r2SCAN meta-GGA predicts that tetragonal Y₂Ir₅GeB₂ (P4/mbm) has a lightness (L*) of 75, a redness (a*) of -1, a colour coordinate b* of 0.00 and a CIELAB chroma of 1.

r2SCAN meta-GGA gives tetragonal NaCu₂AcF₈ (I422) a closest Cu–F contact distance of 1.89 Å, a closest Na–F contact distance of 2.45 Å and a closest Ac–F contact distance of 2.50 Å.

r²SCAN+rVV10 predicts that triclinic C₁₃H₈Br₂ClN₃O₂ (P-1) has a closest C–Cl contact distance of 1.73 Å and a closest C–Br contact distance of 1.89 Å.

r2SCAN meta-GGA gives cubic PtSiS (P2₁3) an electron effective mass m_n* (density of states) of 6.3 m₀, a N_c at 300 K of 3.9e+20 cm^-3, an energy separation to the next conduction band of 0.27 eV, a hole mass of 0.38 m₀, a valence band DOS mass of 2.2 m₀ and a VB effective density of states at 300 K of 8.2e+19 cm^-3.